Simulation summary

ωB97X-D3(BJ) gives the gas-phase protolysis Pt(CH3)2(cod) + CH3CH(CH3)OH → Pt(CH3CH(CH3)O)(CH3)(cod) + CH4 (cod: 1,5-cyclooctadiene) a Pt-O distance (new bond in the first product) of 1.97 Å, a Pt-O Mayer bond order (new bond in the first product) of 0.69, a Hirshfeld charge on the Pt in the first product of 0.44 e, a H-C distance (new bond in the second product) of 1.10 Å and a H-C Mayer bond order (new bond in the second product) of 1.00.